[optB88-vdW] Ta₃NbW₂Zn₂ (#107): DOS within ~0.4 eV of E_F = 0.515 states/eV per atom